DFT results

a-In-Ga-O (cation ratio In:Ga = 3:1), O atom (bonded to 4 In at 2.12 to 2.25 Å), pristine structure from quench run 1
functional: LAK on r2SCAN geometries
remark: such values missed their lab check; a learned potential made the glass
¹⁷O quadrupole coupling C_Q (eQV_zz/h): 1.43 MHz

F/InP(110) with 10.9 F atoms nm⁻² adsorbed on the originally clean surface, surface unit cell of 1.47 nm²
functional: r2SCAN+rVV10
remark: a rebuilt layer, which a real surface needn't reach; this method missed its lab check on level shifts
valence-band maximum (VBM) of the upper half-slab on the absolute vacuum scale: -6.66 eV
CBM of the slab's upper half vs. vacuum: -4.78 eV

YAG (Y3Al5O12) (space group Ia-3d), Sb on Al's site, on the 16a site with 6 O neighbours at a mean 1.92 Å, with the pure elements as reservoirs
functional: r2SCAN with HSE06 band edges
remark: not checked against measurements
defect formation energy at mid-gap: 5.52 eV
defect charge state q (EF at midgap): 2 e

Ga2O3 in the amorphous phase, Ga atom (bonded to 5 O; 2.57 Å from the defect) at interstitial H (charge +1; as a hydroxyl; nearest metals Ga at 2.2 Å, Ga at 2.3 Å, Ga at 2.6 Å, Ga at 2.9 Å and Ga at 2.9 Å)
functional: DFT-r2SCAN
remark: such values missed their lab check; a learned potential made the glass; includes a lasting rearrangement of the glass
⁷¹Ga quadrupole coupling C_Q (eQV_zz/h): 14.3 MHz
quadrupolar asymmetry parameter ηQ: 0.39

hydrogen-passivated silicon (001) 2×1 surface with one buried C atom just under the reaction site, reaction GeH4(g) + H* → GeH3* + H2(g) (exchange with a surface group; the molecule's Ge atom gives one of its own H atoms to the leaving group, and takes the surface's) at a surface Si atom, surface cell area 2.36 nm²
functional: RPBE//r2SCAN+rVV10
remark: not checked against measurements
energy of adsorption before reaction, with negative values for bound states: 0.19 eV
ΔE_rxn from the separated reactants to the separated products: 0.04 eV
reaction energy from separated reactants to adsorbed products, before desorption: 0.07 eV
E_des of the gaseous product: -0.03 eV

otherwise H-covered Si(110), reaction SiH2Cl* + H* → SiH2* + HCl(g) (elimination from an adsorbed fragment; the group's Cl leaves with the other site's H) at two bonded surface atoms (Ge-SiH2Cl and Ge-H), 1.25 nm² cell
functional: RPBE//r2SCAN+rVV10
remark: not checked against measurements
ΔEr at the best site identified, products at infinite separation: 1.95 eV

supported Ag_5 cluster on a graphene sheet, most favorable stacked or standing-up configuration
functional: r2SCAN+rVV10
closest Ag···Ag contact within the cluster: 2.63 Å
min. distance to a surface carbon atom: 2.64 Å
cluster charge by Bader (QTAIM) partitioning: 0.46 e
net spin magnetization of the cluster by Hirshfeld partitioning: 0.2 μB
cluster/support interaction energy with the isolated cluster kept at its adsorbed geometry (positive for attraction): 0.93 eV

InGaZnO4 in the amorphous phase, O atom (bonded to 1 In, 2 Ga and 1 Zn; to 2 Ga and 1 Zn without the defect; 3.25 Å from the defect) at an O vacancy (charge +2; the missing O was bonded to 1 In, 2 Ga and 1 Zn; nearest metals In at 2.3 Å, Zn at 2.3 Å, Ga at 2.4 Å, Ga at 2.7 Å and Ga at 2.9 Å)
functional: LAK on r2SCAN geometries
remark: such values missed their lab check; a learned potential made the glass; includes a lasting rearrangement of the glass
¹⁷O quadrupole coupling C_Q (eQV_zz/h): 2.42 MHz

the reaction EtCpH* → (EtCp)* + H* on Mo(110), EtCpH: 1-ethylcyclopentadiene
functional: rev-vdW-DF2
C–H distance in the transition state, breaking bond: 1.49 Å
rigid-slab imaginary frequency at the first-order saddle point, given as a positive number: 1012 cm^-1
q_Bader(ads) at the TS: -1.19 e
ZPE(TS) − ZPE(reactant state): -0.13 eV

a-Ga-Zn-O (cation ratio Ga:Zn = 1:1), Zn atom (bonded to 4 O; 2.64 Å from the defect) at interstitial H (charge +1; as a hydroxyl; nearest metals Ga at 2.2 Å, Zn at 2.4 Å, Zn at 2.5 Å, Zn at 2.6 Å and Ga at 2.7 Å)
functional: DFT-r2SCAN
remark: such values missed their lab check; a learned potential made the glass
⁶⁷Zn NMR quadrupolar coupling parameter C_Q: -31.6 MHz
quadrupolar asymmetry parameter ηQ: 0.35

amorphous HfO2 with 6.7 OH per nm², Cl atom (in Cl4MoO; bonded to Mo; one of 3 alike) of reacted MoOCl4 (split into Cl3MoO (on O) and Cl (on Hf)), coverage 0.84 per nm²
functional: PBEsol ΔSCF on r2SCAN+rVV10 geometries
remark: not checked against measurements; one small patch, and a learned potential made the glass; other products may be lower; less sure, as electrons probably drifted into a level that the hole pulls down
ΔEB(Cl 2p3/2) relative to Mo-bonded Cl in MoOCl4 gas: -2.82 eV

the gas-phase reaction Ru(CO)4(thf) → Ru(CO)3(thf) + CO, thf: tetrahydrofuran
functional: a collision-limit estimate on PBE0-D3(BJ)
remark: not checked against measurements
maximum possible log10 k∞ at 200 °C, k∞ in s⁻¹: 5.2
maximum possible log10 k∞ at 300 °C, k∞ in s⁻¹: 7.4
maximum possible log10 k∞ at 400 °C, k∞ in s⁻¹: 8.9